DFT results

Co-Pt-Cu compound Co₂PtCu₈ [C2/m] by EAM (force field) → G_VRH 57.76 GPa, Young's modulus E in the Hill approximation 152.8 GPa, Poisson's ratio ν_H in the Hill approximation 0.323, longitudinal wave velocity of the polycrystalline aggregate 4.546 km/s, transverse wave speed c_T in a polycrystalline solid 2.326 km/s, Debye temperature (elastic) 342.6 K
Co7Ni5 [Pmm2] by GGA-PBEsol → a-axis length 2.445 angstrom, unit-cell edge length b 7.357 angstrom, unit cell dimension c 6.938 angstrom, mass per unit volume 9.394 g cm⁻³, average distance from each atom to its closest neighbor 2.439 angstrom